LDA gives tetragonal Ni12AlGaSi2 in I4/mmm a ΔEf of -0.46 eV/atom.
PBE gives quicklime a ΔEf of -2.97 eV/atom. In experiments on it, the formation enthalpy is -635.1 kJ/mol, or -3.291 eV/atom (cubic, 298 K).
PET-OMat-S (machine-learned potential) gives TaC in P63mc a ΔEf of -0.10 eV/atom. Experimentally, TaC (phase not stated) has a formation enthalpy of -144.1 kJ/mol (single crystal, 298.15 K, extrapolated to x = 1 from TaC_x data, oxygen bomb calorimetry).
PET-OMat-S (machine-learned potential) predicts that trigonal FeCoNi in P3m1 has a ΔEf of 0.02 eV/atom.
r2SCAN+D3(BJ) gives monoclinic In2AlGa2As4Sb in Cm (remark: doubtful: it includes the strain energy of another functional's geometry) a ΔEf of -0.38 eV/atom.
PBEsol gives trigonal Ga3P2Sb in P3m1 a ΔEf of -0.24 eV/atom.
PBEsol predicts that tetragonal SnPbSeTe in P4/nmm has a ΔEf of -0.41 eV/atom.
PBEsol predicts that rhombohedral NaLiTaNbO6 in R3 has a ΔEf of -2.68 eV/atom.